crystal  case  method  remark  Arrhenius parameter Ea for the rate constant from the adsorbed state at 250 °C [eV]  log10 of the prefactor of the reaction from the adsorbed state in s⁻¹ at 250 °C  log10 of the surface reaction rate constant relative to the adsorbed state, k in s⁻¹, T = 250 °C  log10 of the backward rate constant (s⁻¹) at 250 °C  log10 of the reactive sticking probability at 250 °C
amorphous SiO2 with 4.1 OH per nm²  reaction Mo(CO)6 → Mo(CO)5* + CO at a full inhibitor layer of trimethoxy(phenyl)silane (bound by SiPh(OMe)3 + H* → SiC8H11O2* + CH4O; 2.1 per nm²), less one molecule per cell,, 1.45 nm² cell, gas at 10 Pa  transition-state theory on r²SCAN+rVV10  not checked against measurements; one patch of a glass that a learned potential made; the reference layer relaxed to a lower form; the slab has a lower form; with estimated vibrations  1.24  12.2  0.3  8.1  -10.2